Calculated properties

the gas-phase reaction Ru(dmpd)2 → Ru(CH3C(CH2)CHC(CH2)CH2) + Hdmpd, Hdmpd: 2,4-dimethyl-1,3-pentadiene, dmpd: 2,4-dimethylpentadienyl | rev-vdW-DF2//PBE0-D3(BJ) (remark: the same calculation in ωB97M-V missed its lab check on main-group barriers; the saddle lies below the separated products) | activation enthalpy at 298 K (one step): 232.1 kJ mol⁻¹
polar Pca2₁ HfO$_2$ containing Mg on 3.12% of cation sites together with compensating O-site vacancies on 1.56% of O sites, clamped to the polar phase's (111) plane at -1% biaxial strain, in its own lowest orientation, one quasi-random Hf31MgO63 cell | HSE06 on r²SCAN+rVV10 geometries (remark: not checked against measurements) | offset of the highest occupied level from that of the polar Pca2_1 film, aligned at the anions: 0.00 eV | CBM position referenced to the CBM of the polar Pca21 film, using anion alignment: 0.00 eV
elementary step WBr4* + * → WBr3* + Br* on W(110) | rev-vdW-DF2 (remark: the barrier may be too low, as DFT didn't follow the whole path; a reactant or product has no intact minimum) | transition-state W–Br bond length for the bond being broken: 3.33 Å | imaginary frequency of the transition state (magnitude, rigid slab): 73 cm^-1 | net adsorbate charge at the transition state from Bader analysis: -1.41 e | ZPE difference between transition state and initial state: -0.01 eV
gas-phase ion-pair dissociation e⁻ + H$_3$PO$_3$ → HOPHO$_2$⁺ (rearranged) + H⁻ + e⁻, parent molecule: phosphonic acid | B2GP-PLYP-D3(BJ)//ωB97X-D3(BJ) (remark: not checked against measurements) | thermodynamic threshold energy at 0 K: 11.41 eV
monoclinic gallium sesquioxide, interstitial carbon atom, charge +3, spin 1/2, about Cs symmetry, nucleus: O with 1 C at 1.37 Å and 2 Ga at 1.97 to 2.15 Å, 1.37 Å from the atom with the most spin, mean of 2 alike | HSE06 (remark: this charge is never the stable one) | ¹⁷O Fermi contact term: -29.8 MHz | b(¹⁷O) in A∥ = a + 2b: -18.1 MHz | atomic spin population (Voronoi partitioning): 0.096 electrons | spin-up minus spin-down s occupation in the atom's PAW sphere: 0.004 electrons | p-projected spin magnetization within the atom's PAW sphere: 0.069 electrons
amorphous oxide with a metal composition of In:Ga:Zn = 1:3:2, O atom (bonded to 1 In and 2 Ga; 2.97 Å from the defect) at an O vacancy holding one H (charge +1; as H on metal; the missing O was bonded to 2 In and 1 Ga; nearest metals Ga at 1.8 Å, In at 2.1 Å, In at 2.2 Å, Ga at 3.1 Å and Ga at 3.2 Å) | LAK on r²SCAN geometries (remark: such values missed their lab check; a learned potential made the glass) | ¹⁷O QCC (C_Q): 5.43 MHz
amorphous InGaZnO4 of low density (5.53 g/cm³), In atom (bonded to 5 O at 2.06 to 2.32 Å), defect-free, quenched sample 1 | HSE06 on r²SCAN geometries (remark: such values missed their lab check, which had only other elements; a learned potential made the glass) | ¹¹⁵In NMR quadrupolar coupling parameter C_Q: -320 MHz
polar Pca2₁ HfO$_2$ containing Al on 6.25% of cation sites together with compensating O-site vacancies on 1.56% of O sites, clamped to the polar phase's (001) plane at -3% biaxial strain, in its own lowest orientation, one quasi-random Hf30Al2O63 cell | HSE06 on r²SCAN+rVV10 geometries (remark: not checked against measurements) | film energy relative to the polar orthorhombic phase (Pca2_1) film: -68.2 meV per formula unit
amorphous In-Zn mixed oxide with a molar In-to-Zn ratio of 5:1, In atom (with a share of the trapped electrons; neighbours O at 2.04, 2.06, 2.08 and 2.13 Å; nearest metal In at 3.02 Å; 2.73 Å from the defect) at an O vacancy (charge 0; the missing O was bonded to 3 In and 1 Zn; nearest metals In at 1.8 Å, Zn at 2.4 Å, In at 2.6 Å, In at 2.7 Å and In at 3.0 Å) | LAK ΔSCF on r²SCAN geometries (remark: not checked against measurements; a learned potential made the glass; it may ionize in a larger cell) | ΔE$_B$(In 3d) with respect to the pristine-film In average: 0.31 eV
SiMe3(NEt2) adsorbed on bare θ-TaN(0001), ending in Ta, coverage 1.12 per nm², intact | r²SCAN+rVV10 (remark: this method missed its lab check; the surface is metastable, as it has a lower form; at best metastable, as a reacted form is lower in r2SCAN+rVV10) | adsorption energy (negative if bound): -1.13 eV
bixbyite scandium sesquioxide, carbon on the oxygen site | G0W0 from r²SCAN + r²SCAN relaxation energies (remark: the host's gap may be too narrow; not converged with the cell's size; not checked against measurements) | (−1/−2) thermodynamic transition level above the valence band edge: 4.10 eV
180° (100) wall between ferroelectric domains of Pca21 orthorhombic ZrO$_2$, with the tetragonal pattern reversed and the polar layers shifted by half a cell | r2SCAN (remark: not checked against measurements) | areal energy density of the domain wall: 754.4 mJ/m² | domain-wall migration barrier for a one-step shift of the whole wall, with O staying in its cation tetrahedron: 244.7 mJ/m² | polarization step across the wall, oxygen staying in its cation tetrahedron: 103.1 μC/cm²
amorphous Ta$_2$O$_5$ with 4.7 OH/nm², reaction [C6H5N]H* + HfCl4 → [C6H5N]HfCl3* + HCl at a full inhibitor layer of aniline (bound by aniline + OH* → C6H6N* + H2O; 3.9 per nm²), 1.27 nm² cell, gas at 10 Pa | transition-state theory on ωB97M-V//r²SCAN+rVV10 (remark: not checked against measurements; one patch of a glass that a learned potential made; the slab has a lower form; with estimated vibrations) | log10 of the net rate per site in s⁻¹ at 150 °C, for this reaction in the absence of competing ones: -14.3 | log10 of the net rate per site in s⁻¹ at 250 °C, for this reaction in the absence of competing ones: -11.7 | log10 of the net rate per site in s⁻¹ at 350 °C, for this reaction in the absence of competing ones: -9.9
LuRu3B2 (P6/mmm), r2SCAN structure | PBEsol + Boltzmann transport with a constant mean free path (remark: not checked against measurements) | transverse orbital magnetoresistance ratio averaged over three axes for field times mean free path of 100 T nm: 1.7 % | transverse orbital magnetoresistance ratio averaged over three axes for field times mean free path of 1000 T nm: 38 % | orbital Δρ$_∥$/ρ$_0$ averaged over three axes at Bℓ = 100 T·nm: 0.93 % | orbital Δρ$_∥$/ρ$_0$ averaged over three axes at Bℓ = 1000 T·nm: 17 %
[HfF$_4$(OH)$_2$]²⁻ in aqueous solution, octahedral, singlet | B3LYP-D4/C-PCM with no outer waters | r(O–H) for the most positive H: 0.966 Å | zero-point energy (ZPE): 77.2 kJ mol⁻¹ | coordination number of Hf: 6
aluminium (Fm$\bar{3}$m), Al-site Pd at the (111) ISF | r²SCAN (VASP) | relaxation volume far from the fault: -3.4 Å^3
Ge–Ge scission by F⁻ in aqueous media (germanium modeled as the GeH(GeH$_3$)(OH)–GeH$_3$ cluster), 3 further explicit waters, etchant at 1 mol/L, direct path with no adduct | B3LYP-D4/C-PCM (remark: this method missed its lab check; ωB97M-V's barriers for Ge and SiGe are far above those from measured etch rates) | free energy difference at 25 °C between the two points that fix the ωB97M-V barrier (upper minus lower): 129.9 kJ mol⁻¹
F_O defect in a-In-Zn-O (In/Zn = 1/3), at an O site originally bonded to Zn at 1.95 Å, Zn at 2.00 Å, Zn at 2.03 Å, In at 2.05 Å | HSE06 (remark: a learned potential made the glass; not checked against measurements; one site in one model) | incorporation energy of ½F$_2$ into the O vacancy (initial charge 0, final charge +1, Fermi energy at the CBM, negative if exothermic): -3.89 eV | incorporation energy of ½F$_2$ into the O vacancy (initial charge +2, final charge +1, Fermi energy at the CBM, negative if exothermic): -4.33 eV
α-quartz SiO2 (P3221), Ag on Si's site, charge 0, spin 1/2, about C2 symmetry, nucleus: Si with 4 O at 1.61 to 1.62 Å, 4.13 Å from the atom with the most spin, mean of 2 alike | HSE06 (remark: HSE06, which gave the structure, may spread the hole too far; the isotropic part lacks core polarization) | isotropic ²⁹Si hyperfine parameter A$_{iso}$: -1.34 MHz | axial component b of the ²⁹Si hyperfine tensor (A∥ = a + 2b): -0.40 MHz
single Fe adatom supported on a MoS$_2$ monolayer sheet | transition-state theory on PBEsol with r²SCAN+rVV10's prefactor (remark: the same calculation in r2SCAN+rVV10 missed its lab check on barriers) | adatom hop rate per path along the easy diffusion direction at 25 °C: 0.021 s⁻¹ | adatom hop rate per path along the easy diffusion direction at 100 °C: 17 s⁻¹ | adatom hop rate per path along the easy diffusion direction at 250 °C: 36000 s⁻¹ | adatom hop rate per path along the easy diffusion direction at 400 °C: 2.5e+06 s⁻¹
amorphous In-Ga-Zn oxide (In:Ga:Zn = 5:1:3), Zn atom (bonded to 5 O; 2.35 Å from the defect) at interstitial H (charge -1; as a hydroxyl; nearest metals Zn at 2.4 Å, In at 2.5 Å, In at 2.6 Å, In at 2.9 Å and In at 3.1 Å) | LAK on r²SCAN geometries (remark: such values missed their lab check; a learned potential made the glass; it may ionize in a larger cell; metals trap two of the electrons, and in HSE06 such forms are almost never as stable as charge +1; includes a lasting rearrangement of the glass) | ⁶⁷Zn C_Q: 16.2 MHz
gaseous Cr(PF3)3 | r²SCAN-D4//PBE0-D3(BJ) (remark: a ground state's spin is unsure) | energy of the singlet relative to the quintet: -3.3 kJ/mol | triplet energy relative to the quintet: 49.6 kJ mol⁻¹
bare Ru(0001), reaction [C5H14NSi]* + Ta(NtBu)(NMe2)3 → NMe2* + [C5H14NSi]Ta(NtBu)(NMe2)2* (Ta(NtBu)(NMe2)3 = (tert-butylimido)tris(dimethylamido)tantalum) at a full inhibitor layer of (dimethylamino)trimethylsilane (bound by SiMe3(NMe2) → SiC5H14N* + ½ H2; 1.9 per nm²), 1.57 nm² cell, gas at 10 Pa | transition-state theory on optB88-vdW//r²SCAN+rVV10 (remark: not checked against measurements; from a constrained structure, not a true saddle; with estimated vibrations) | log10 of the forward rate constant from the adsorbed state (s⁻¹) at 250 °C: -15.7
NiSi2, (331) surface, fluorite structure, unreconstructed, terrace ending in a whole Si-Ni-Si layer, vicinal to (111), third lowest-energy edge termination in PBEsol at midway chemical potentials, whose least coordinated atom is Si with 4 neighbours, with 1 more Si atom per period than the crystal and its terraces would have | LDA on rescaled PBEsol geometries (remark: not checked against measurements) | vacuum work function: 5.08 eV